Computed values

According to r2SCAN+D3(BJ), Mg2SnBr6 in C2/m has a direction-averaged hole mass m_h (harmonic mean) of 0.975 m₀.
At the PBE+D3(BJ) level, hexagonal Al3 B3 N3 P2 Sb1 in P-62m (remark: doubtful: the cell and its end members may not have kept one structure) shows an alloy formation enthalpy from the P-6m2 parent compounds AlBNP and AlBNSb of -51.69 meV atom⁻¹.